DFT results

Calculations on rhombohedral TaWCN (R3m) with PET-MAD-S 1.6 (machine-learned potential) yield a volume per atom of 10.8 Å³/atom.
With r2SCAN+D4, we obtain for trigonal CuCdGaO3 (P3m1) (pressurized to 8 GPa) (remark: doubtful: the average over energy may be far from the value at the Fermi level itself, and can even change the other way) a DOS near EF (about ±0.2 eV) of 0.655 states/eV per atom.
With PBEsol, we obtain for monoclinic ordered In0.5Al1.5Se3 (Cm) an effective mass of electrons of 0.14 m_e.
Calculations on wurtzite Si0.5Ge0.5 with r2SCAN (remark: doubtful: it includes the strain energy of another functional's geometry) yield a ΔEf of 0.04 eV per atom.
With RPBE, we obtain for hexagonal Sc2MoN2O2 (P-6m2) (keeping the Y2MoN2O2 lattice) a net spin moment of 0.12 μ_B/atom.
Calculations on monoclinic IrPt3GeSi3 (Pm) with optB88-vdW yield a volume per atom of 15.8 Å³/atom.
Calculations on a freestanding sheet of Mn2AsPS6 with HSE06 (remark: doubtful) yield an E_vac − EF of 5.92 eV.
With PBE, we obtain for trigonal GaB3N2Sb2 (P3m1) a DOS near EF (about ±0.2 eV) of 0.164 states/eV per atom.